DFT results

ωB97X-D3(BJ) gives gaseous TiCl3(OAc)⁺ (doublet, cation of: (acetato)trichlorotitanium) a maximum Hirshfeld spin population on a single Cl atom of 0.50 and a Hirshfeld spin population on the acetato ligand of 0.00.
ωB97X-D3(BJ) gives gaseous MoCl4(OtBu) (name: (tert-butoxo)tetrachloromolybdenum) a maximum Hirshfeld spin population on a single Cl atom of 0.06 and a Hirshfeld ρ_spin(OtBu) of -0.02.
ωB97X-D3(BJ) gives gaseous BCl3(py)⁺ (doublet, cation of: trichloro(pyridine)boron) a maximum Hirshfeld spin population on a single Cl atom of 0.49 and a Hirshfeld spin population on the pyridine ligand of 0.00.
ωB97X-D3(BJ) gives gaseous AsCl2(NEt2)⁺ (doublet, cation of: dichloro(diethylamino)arsine) (remark: the ion is at best metastable) a maximum Hirshfeld spin population on a single Cl atom of 0.05 and a net Hirshfeld spin of the N(C2H5)2 fragment of 0.93.
ωB97X-D3(BJ) predicts that gaseous TaCl4(OEt)⁺ (doublet, cation of: tetrachloro(ethoxo)tantalum) has a maximum Hirshfeld spin population on a single Cl atom of 0.50 and a net Hirshfeld spin of the OC2H5 fragment of 0.00.
ωB97X-D3(BJ) gives gaseous WCl5(OH2) (name: aquapentachlorotungsten) a maximum Hirshfeld spin population on a single Cl atom of 0.09 and a Hirshfeld spin population on the aqua ligand of 0.01.
ωB97X-D3(BJ) predicts that gaseous MoCl4(NCMe)⁺ (doublet, cation of: (acetonitrile)tetrachloromolybdenum) has a maximum Hirshfeld spin population on a single Cl atom of 0.09 and a Hirshfeld spin population on the acetonitrile ligand of 0.02.
ωB97X-D3(BJ) gives gaseous GeCl3(NCO)⁻ (doublet, anion of: trichloro(isocyanato)germane) a maximum Hirshfeld spin population on a single Cl atom of 0.23 and a Hirshfeld spin population on the isocyanato ligand of 0.04.
ωB97X-D3(BJ) gives gaseous TaCl4(NC4H8)⁺ (doublet, cation of: tetrachloro(pyrrolidino)tantalum) a maximum Hirshfeld spin population on a single Cl atom of 0.04 and a Hirshfeld spin population on the pyrrolidino ligand of 0.93.
ωB97X-D3(BJ) gives gaseous PCl2(SH)⁻ (doublet, anion of: dichloro(sulfanyl)phosphine) a maximum Hirshfeld spin population on a single Cl atom of 0.06 and a Hirshfeld spin population on the sulfanyl ligand of 0.16.
ωB97X-D3(BJ) gives gaseous WCl5(OEt)⁺ (doublet, cation of: pentachloro(ethoxo)tungsten) (remark: the ion is at best metastable) a maximum Hirshfeld spin population on a single Cl atom of 0.50 and a net Hirshfeld spin of the OC2H5 fragment of 0.00.
ωB97X-D3(BJ) gives gaseous MoCl3(OEt)⁻ (quartet, anion of: trichloro(ethoxo)molybdenum) a maximum Hirshfeld spin population on a single Cl atom of 0.13 and a net Hirshfeld spin of the OC2H5 fragment of 0.12.
ωB97X-D3(BJ) predicts that gaseous MoCl5(NCO)⁻ (doublet, anion of: pentachloro(isocyanato)molybdenum) has a maximum Hirshfeld spin population on a single Cl atom of 0.06 and a Hirshfeld spin population on the isocyanato ligand of -0.01.
ωB97X-D3(BJ) gives gaseous SnCl3(OiPr)⁺ (doublet, cation of: trichloro(isopropoxo)tin) (remark: the ion is at best metastable) a maximum Hirshfeld spin population on a single Cl atom of 0.01 and an isopropoxide Hirshfeld spin population of 0.98.
ωB97X-D3(BJ) gives gaseous TaCl4(O2CH)⁺ (doublet, cation of: tetrachloro(formato)tantalum) a maximum Hirshfeld spin population on a single Cl atom of 0.56 and a Hirshfeld spin population on the formato ligand of 0.00.
ωB97X-D3(BJ) predicts that gaseous GeCl3(OAc)⁺ (doublet, cation of: (acetato)trichlorogermane) has a maximum Hirshfeld spin population on a single Cl atom of 0.19 and a Hirshfeld spin population on the acetato ligand of 0.80.
ωB97X-D3(BJ) predicts that gaseous TaCl4(acac)⁻ (doublet, anion of: (acetylacetonato)tetrachlorotantalum) has a maximum Hirshfeld spin population on a single Cl atom of 0.03 and a Hirshfeld spin population on the acetylacetonato ligand of 0.63.
ωB97X-D3(BJ) predicts that gaseous InCl3(NHMe2)⁻ (doublet, anion of: trichloro(dimethylamine)indium) has a maximum Hirshfeld spin population on a single Cl atom of 0.15 and a Hirshfeld spin population on the dimethylamine ligand of 0.01.
ωB97X-D3(BJ) predicts that gaseous YCl2Br⁺ (doublet, cation of: bromodichloroyttrium) has a maximum Hirshfeld spin population on a single Cl atom of 0.36 and a Hirshfeld spin on Br of 0.63.
ωB97X-D3(BJ) predicts that gaseous TiCl3(OAc)⁻ (doublet, anion of: (acetato)trichlorotitanium) has a maximum Hirshfeld spin population on a single Cl atom of 0.03 and a Hirshfeld spin population on the acetato ligand of 0.03.
ωB97X-D3(BJ) predicts that gaseous TiCl3(NH3) (name: amminetrichlorotitanium) has a maximum Hirshfeld spin population on a single Cl atom of 0.03 and a Hirshfeld spin on the ammonia ligand of 0.02.
ωB97X-D3(BJ) predicts that gaseous TaCl4(OH)⁻ (doublet, anion of: tetrachloro(hydroxo)tantalum) has a maximum Hirshfeld spin population on a single Cl atom of 0.07 and a Hirshfeld ρ_s(OH ligand) of 0.00.
ωB97X-D3(BJ) gives gaseous WCl3(NH2)⁺ (doublet, cation of: amidotrichlorotungsten) a maximum Hirshfeld spin population on a single Cl atom of 0.10 and a Hirshfeld spin density on the amido ligand of 0.04.
ωB97X-D3(BJ) gives gaseous MoCl4(OiPr) (name: tetrachloro(isopropoxo)molybdenum) a maximum Hirshfeld spin population on a single Cl atom of 0.07 and an isopropoxide Hirshfeld spin population of -0.02.